Computed values

Calculations on HfGeSi₄N₈ [P1] with LAK (remark: doubtful) yield a hole conductivity effective mass (directional harmonic mean) of 1.536 m₀. Calculations on GaAl4P3As2 [Imm2] with revPBE yield a hole conductivity effective mass (directional harmonic mean) of 0.400 m₀. Calculations on CsKGe2I6 [R3m] with GGA-PBEsol yield a hole conductivity effective mass (directional harmonic mean) of 0.100 m₀ and a maximum zone-centre phonon frequency ω_max of the modelled cell of 163.2 cm-1. Calculations on ordered GaP₀.₈Sb₀.₂ [I-4m2] with DFT-LDA yield a hole conductivity effective mass (directional harmonic mean) of 0.165 m₀. Calculations on Ba₄F₄I₃Cl [I4mm] with GGA-PBEsol (remark: doubtful) yield a hole conductivity effective mass (directional harmonic mean) of 1.205 m₀. Calculations on Zn₃CaF₈ [Pm-3m] with r²SCAN yield a hole conductivity effective mass (directional harmonic mean) of 2.135 m₀. Calculations on a two-dimensional (2D) nanosheet of 2H-WTe₂ (2 ML) with rev-vdW-DF2 yield a hole conductivity effective mass (directional harmonic mean) of 0.415 m₀. With PBE+D3(BJ), we obtain for Se₈S [P1] a hole conductivity effective mass (directional harmonic mean) of 0.259 m₀. Calculations on Bi2Sb2Se3Te2S [Pm] with r2SCAN+D3(BJ) (remark: doubtful: the gap is so narrow that the bands may be inverted) yield a hole conductivity effective mass (directional harmonic mean) of 0.203 m₀. Calculations on VCoSi [F-43m] with GGA-PBEsol yield a hole conductivity effective mass (directional harmonic mean) of 0.688 m₀. With GGA-PBEsol, we obtain for sulvanite-type NbCu₃S₄ a hole conductivity effective mass (directional harmonic mean) of 0.748 m₀. With GGA-PBEsol, we obtain for SrSnO2 [P21/c] a hole conductivity effective mass (directional harmonic mean) of 0.587 m₀. Calculations on ZrHf₃Pb₄S₁₂ [Pm] with DFT-LDA yield a hole conductivity effective mass (directional harmonic mean) of 0.563 m₀ and a mixing enthalpy with respect to Pnma PbZrS₃ and Pnma PbHfS₃ of 0.099 meV/atom. Calculations on Nb₂BaO₆ [P-31m] with r²SCAN yield a hole conductivity effective mass (directional harmonic mean) of 1.138 m₀, a G_Hill of 35.49 GPa, a Young's modulus E in the Hill approximation of 94.52 GPa, a second-order elastic constant C11 of 215.6 GPa, a second-order elastic constant C12 of 122.6 GPa and a second-order elastic constant C13 of 48.88 GPa. With GGA-PBE, we obtain for a two-dimensional (2D) nanosheet of PtSn₂S₃Se₃ [Cm] (1-layer slab) a hole conductivity effective mass (directional harmonic mean) of 0.403 m₀. Calculations on Cs2Y2Hg2Se5S [Amm2] with GGA-PBEsol yield a hole conductivity effective mass (directional harmonic mean) of 0.439 m₀ and a mixing enthalpy with respect to Cmcm CsYHgSe₃ and Cmcm CsYHgS₃ of 0.241 meV/atom. Calculations on ordered Cs₂Sb₁.₅P₁.₅ [Cm] with GGA-PBE yield a hole conductivity effective mass (directional harmonic mean) of 0.572 m₀. With GGA-PBEsol, we obtain for AlCsS₂ [C2/c] a hole conductivity effective mass (directional harmonic mean) of 1.815 m₀, a G_Hill of 8.60 GPa, a Young's modulus E in the Hill approximation of 22.10 GPa, a maximum zone-centre phonon frequency ω_max of the modelled cell of 519.0 cm-1, a Poisson's ratio (Voigt–Reuss–Hill average) of 0.284 and a longitudinal sound speed in the polycrystalline material of 3.034 km/s. With GGA-PBEsol, we obtain for AlGa₃InAs₅ [Imm2] a hole conductivity effective mass (directional harmonic mean) of 0.072 m₀, a G_Hill of 37.90 GPa, a Young's modulus E in the Hill approximation of 95.61 GPa, a Poisson's ratio (Voigt–Reuss–Hill average) of 0.261 and a theoretical Vickers hardness (H_v, empirical model) of 5.724 GPa. With r2SCAN+rVV10, we obtain for a two-dimensional (2D) nanosheet of alpha-MoO₃ (2 ML) a hole conductivity effective mass (directional harmonic mean) of 1.154 m₀. Calculations on ordered W₀.₅Mo₀.₅O₃ [Pmn2₁] with GGA-PBE yield a hole conductivity effective mass (directional harmonic mean) of 1.772 m₀. Calculations on Cs₄Sb₃AsP₂ [Cm] with GGA-PBE yield a hole conductivity effective mass (directional harmonic mean) of 0.544 m₀ and a mixing enthalpy with respect to Cm Cs₄Sb₃P₃ and Cm Cs₄Sb₃As₃ of 16.83 meV/atom. Calculations on sulvanite Cu3VS4 [P-43m] with LAK yield a hole conductivity effective mass (directional harmonic mean) of 0.828 m₀. Calculations on AlGaB₂N₄ [Cm] with GGA-PBEsol yield a hole conductivity effective mass (directional harmonic mean) of 0.690 m₀, a G_Hill of 164.5 GPa, a Young's modulus E in the Hill approximation of 407.5 GPa, a Poisson's ratio (Voigt–Reuss–Hill average) of 0.239 and a theoretical Vickers hardness (H_v, empirical model) of 24.84 GPa.